First-principles data

an N vacancy near the interface of pseudomorphic Al0.5Ga0.5N on GaN(0001) (0.9 Å into the GaN from interface 2 (N-face (000-1) GaN against Al0.5Ga0.5N), site bonded to 1 Al + 3 Ga) was studied in DFT-HSE06 (remark: one site in one model; this method missed its lab check), where its ε(+1/0) − E_VBM, Al0.5Ga0.5N equals 3.52 eV and its E_CBM(Al0.5Ga0.5N) − ε(+1/0) equals 0.62 eV.